First-principles data

gas-phase dissociative electron attachment e⁻ + SnMe(OH) → SnMe + OH⁻; ωB97M-V//ωB97X-D3(BJ) (remark: not checked against measurements); thermochemical threshold energy at 0 K 2.21 eV
Zr_W defect in a free-standing 2H-WSe2 monolayer; rev-vdW-DF2; most stable charge with Fermi level in mid gap -1 e
isolated Ru adatom on Rh(111) under 3% biaxial tensile strain; GGA-PBEsol (remark: functionals disagree on its spin); distance to the nearest Rh atom (at the easiest hop's saddle) 2.30 Å; height above the clean surface's outermost atom (at the easiest hop's saddle) 1.66 Å; Bader charge (at the easiest hop's saddle) 0.18 e; magnitude of its Hirshfeld spin moment (at the easiest hop's saddle) 1.59 μB
amorphous InGaZnO4 (cooled at 270 K/ps), In atom (bonded to 4 O and 1 H; to 6 O without the defect; 1.98 Å from the defect) at an O vacancy holding one H (charge -1; as H on metal; the missing O was bonded to 2 In, 1 Ga and 1 Zn; nearest metals Zn at 1.8 Å, In at 1.8 Å, Ga at 1.9 Å, In at 2.7 Å and Ga at 3.3 Å); LAK on r2SCAN geometries (remark: such values missed their lab check, which had only other elements; a learned potential made the glass; it may ionize in a larger cell; metals trap two of the electrons, and in HSE06 such forms are almost never as stable as charge +1; includes a lasting rearrangement of the glass); quadrupole coupling C_Q of ¹¹⁵In 142 MHz